HSE12s predicts that a (100)-oriented BaGa2Ge2 surface (space group I4/mmm, No. 139) (film thickness 8.9 Å) (remark: doubtful: it includes the strain energy of another functional's geometry) has an E_surf of 0.5 J/m^2.

HISS gives Na substituting for Zr in ZrTiIr2Co2Zn2 (space group P-4m2) (1 in 4) an electronic density of states near the Fermi level (within about 0.4 eV) of 0.266 states/eV per atom.